First-principles data

When SrCa₂F [Fd3̄m, No. 227] is calculated with r²SCAN+rVV10, the average volume per atom is 36.4 Å³/atom.

When CsAsO₃ [P2₁/c, No. 14] is calculated with r²SCAN, the oxygen 2p occupation number per atom is 5.0 and the mean energy of the filled oxygen 2p states measured from the valence band edge is -1.76 eV.

When Zn₄As₂P [Fd3̄m, No. 227] is calculated with r²SCAN, the λ_dip (reflectance) is 600 nm and the reflectivity at the dip is 26 %.

When BaMnFeF₇ [Cc, No. 9] is calculated with r²SCAN+U shifted to the HSE06 gap, the direct optical absorption onset E_onset at 1 μm⁻¹ is 3.07 eV, the computed absorption threshold measured from the band-gap energy is 0.00 eV, the direct optical absorption onset E_onset at 10 μm⁻¹ is 3.17 eV, the absorption coefficient at 589 nm from direct transitions is 0.00 per μm and the ideal solar cell efficiency for a 0.5 μm thick absorber with direct absorption only is 2.1 %.

We ran r²SCAN on YFeIrSi2 [I-4m2] and found that its logarithmic volume derivative of the magnetic moment is 6.91 and its B is 142 GPa.

When Na₂LiAcBr₆ [R3, No. 146] is calculated with r²SCAN+rVV10, the computed band gap E_g is 5.22 eV.

When Ba₄SiBr₄ [C2/m, No. 12] is calculated with HSE06, the computed direct band gap is 1.08 eV and the computed band gap with SOC is 1.01 eV.

We ran r²SCAN on Mn₂₄Al₅ [I4̄3m, No. 217] and found that its E_form is -0.05 eV atom⁻¹.

We ran r²SCAN on NdAuSb [P6₃/mmc, No. 194] and found that its ⟨V_Bader⟩(Nd) is 20.9 Å3, its ⟨V_Bader⟩(Au) is 25.5 Å3 and its ⟨V_Bader⟩(Sb) is 31.4 Å3.

When Nb6RhGa [Pm-3] is calculated with r²SCAN, the unscreened free-carrier plasma energy ħω_p is 3.34 eV, the lowest bulk plasmon energy is 20.20 eV, the plasmonic quality factor −ε_1/ε_2 at 633 nm is 0.35, the percentage of solar radiation absorbed by an opaque slab is 32 %, the visible light transmittance of a 10 nm film is 14 % and the mean imaginary dielectric constant ε₂ due to interband transitions at wavelengths of 800 to 2500 nm is 69.

We ran r²SCAN+rVV10 shifted to the HSE06 gap on Tl₂CrZr₂Se₆ [C2/m, No. 12] and found that its real part of the refractive index at 589 nm with the electric field 8° off the a axis is 2.75, its b-axis refractive index at 589 nm is 3.18 and its refractive index approximately perpendicular to (001) at a wavelength of 589 nm is 3.19.

We ran r²SCAN+rVV10 on Zn3AsIBr2 [Pm] and found that its electron DOS effective mass is 0.23 m_e, its effective conduction band density of states (300 K) is 2.9e+18 cm⁻³, its energy distance from the lowest conduction band to the next is 0.63 eV, its m_h* is 0.42 m_e, its valence band DOS mass is 0.84 m_e and its valence-band effective DOS at room temperature is 1.9e+19 cm⁻³.